Computed values

ωB97M-V//ωB97X-D3(BJ) run on gas-phase dissociation SeMe(SH)⁺ → SeMe + SH⁺ (remark: not checked against measurements) finished: energy of dissociation at 0 K = 4.50 eV
hybrid DFT (HSE06) run on a-Al2O3/a-In3GaZn2O8 interface with a nearby oxygen vacancy, distance to interface 2 = 6.7 Å, in a-In3GaZn2O8, In coordination number 4 (remark: one site in one model; shallow levels aren't counted; the defect moves or rebonds away from this site; a lower structure may be missing) finished: stable defect charge from VBM to CBM of amorphous In3GaZn2O8 = 2 e